DFT results

With DD-PBE0 on HSE06 geometries, we obtain for a defect pair of Ti on the Hf site and a H interstitial defect in monoclinic hafnium(IV) oxide (P21/c) (charge 0, spin 1/2, about C1 symmetry, nucleus: Hf with 7 O at 2.06 to 2.25 Å, 3.32 Å from the atom with the most spin) (remark: hardly checked against measurements for such a metal; the isotropic part lacks core polarization) an isotropic ¹⁷⁷Hf hyperfine coupling a of 9.62 MHz and an axial ¹⁷⁷Hf hyperfine coupling b (A∥ = a + 2b) of -0.23 MHz.